Calculated properties

Calculations on thermal ALD of NiSi on Ni/Si-terminated NiSi(111) from Ni(EtCp)2, then SiH2Cl2 (doses: 10 Pa for 2 s then 100 Pa for 10 s, with 5 s purges) with a mean-field microkinetic model on optB88-vdW//rev-vdW-DF2 (worse than guessing on published processes) (remark: this model missed its lab check; growth from the precursor alone may be false; the model has no sink for the precursor's carbon, so any that stays limits growth; no growth of NiSi; that may be false, as this functional puts deposition too far uphill; not yet steady) yield a net Ni growth per cycle (200 °C) of 0.0058 atoms/nm² and a net Si growth per cycle (200 °C) of 0.00 atoms/nm².
With a mean-field microkinetic model on rev-vdW-DF2 (worse than guessing on published processes), we obtain for thermal ALD of Ni on Ni(111) from Ni(EtCp)2, then NH3, then H2 (doses: 10 Pa for 2 s then 100 Pa for 10 s then 100 Pa for 10 s, with 5 s purges) (remark: this model missed its lab check; the model has no sink for the precursor's carbon, so any that stays limits growth; no growth of Ni, with solid C favoured; that may be false, as this functional puts deposition too far uphill) a net Ni growth per cycle (100 °C) of 0.00 atoms/nm² and a net Ni growth per cycle (300 °C) of 0.00 atoms/nm².